Simulation summary

A Zn atom (bonded to 4 O; 3.21 Å from the defect) at an O vacancy holding two H (charge +2; as one H on metal and a hydroxyl; the missing O was bonded to 1 In, 1 Ga and 1 Zn; nearest metals Zn at 1.9 Å, In at 2.1 Å, Ga at 2.7 Å, Zn at 3.4 Å and Zn at 3.4 Å) in reduced-density amorphous InGaZnO4 (ρ = 5.53 g cm⁻³) was studied in r2SCAN (remark: such values missed their lab check; a learned potential made the glass), where its quadrupole coupling C_Q of ⁶⁷Zn equals 6.9 MHz and its field-gradient asymmetry η equals 0.69.